Calculated properties

Ba2Ti2PN3 in Imma / DFT-PBEsol / formation energy -1.26 eV/atom
La2MoO6 in I41/acd, Co replacing Mo, 1 in 4 / DFT-PBEsol / net spin moment of the cell 3 μB / largest spin moment on one atom 1.530 μB
Ti4CoIr3As4 in P-43m / DFT-PBEsol / longitudinal speed of sound in a polycrystal 5.412 km/s / transverse speed of sound in a polycrystal 2.756 km/s / elastic Debye temperature 363.2 K
PdAu2Zn6 in C2/m, (100) surface, 12.5 Å film / hybrid DFT (HSE06) / density of states within about 0.2 eV of the Fermi level 0.272 states/eV per atom